formula & symmetry & case & functional & remark & result \\
\hline
Co6TaTi & P4/mmm & sheared by +2.25% between the [110] and [001] axes & PBEsol & - & calculated band gap 0.00 eV \\
CoIr & R-3m & -0.8% uniaxial deformation along [11-20] & PBE & not the ground state & lattice constant c 12.64 Å; density 16.21 g/cm³; mean distance to the nearest neighbour 2.605 Å; shortest distance from Co to its first shell of neighbours 2.605 Å; longest distance from Co to its first shell of neighbours 2.663 Å; mean transverse strain 0.196 % \\
Al2CoRu & Fm-3m & - & PBE & - & elastic constant C44 122.3 GPa; Poisson's ratio (Hill average) 0.254; longitudinal speed of sound in a polycrystal 6.957 km/s; transverse speed of sound in a polycrystal 3.994 km/s; elastic Debye temperature 567.0 K \\
In2O8TaV & Amm2 & +1.2% uniaxial deformation along [010] & PBEsol & - & calculated smallest direct gap 3.237 eV \\
Ag2CoCu5 & P3m1 & -2.25% uniaxial deformation along [1-100] & EAM (force field) & - & volume 13.4 Å³/atom \\
Cd3SeTe2 & I-4m2 & +1.6% biaxial strain in the (001) plane & MACE-MPA-0 (machine-learned potential) & - & volume 34.8 Å³/atom \\
CoGeTi & P-62m & - & PBEsol & - & density of states within about 0.2 eV of the Fermi level 0.871 states/eV per atom; largest spin moment on one atom 0.001 μB \\
Suzuki phase F8Li6Mg & - & +2% equibiaxial strain in (110) & PBEsol+D3(BJ) & - & mean electron mass 0.73 m_e \\
Y4CdAs4S & R3m & +2% uniaxial strain along [0001] & PET-OMat-S (machine-learned potential) & - & volume 32.8 Å³/atom \\
wurtzite SiGe & P63mc & at 4 GPa & r2SCAN & - & volume 20.4 Å³/atom \\
AlAsIr2Pt2 & P4mm & - & PET-MAD-S 1.6 (machine-learned potential) & - & energy of formation -0.28 eV/atom \\
InTe2 & P-3m1 & -2% equibiaxial strain in (001) & PW91 & - & density of states within about 0.2 eV of the Fermi level 0.622 states/eV per atom; energy relative to the unstrained cell 4.914 meV/atom; mean in-plane stress, positive in tension -1.397 GPa \\
Co5Cu3 & Fmm2 & -0.5% biaxial strain in the (010) plane & SevenNet-0 (machine-learned potential) & - & energy relative to the unstrained cell 0.495 meV/atom; mean in-plane stress, positive in tension -1.382 GPa \\
rock-salt SnSe & Fm-3m & -0.75% biaxial strain in the (001) plane & rev-vdW-DF2 & without LO-TO splitting & top optical phonon 38 cm-1 \\
LaNaO6Zr2 & Imm2 & - & HSE06@PBE & - & calculated band gap 5.60 eV \\
Bi2BrCl4I & - & sheet, +0.5% in-plane biaxial strain & HSE06@PBE & doubtful & ionization energy 7.83 eV \\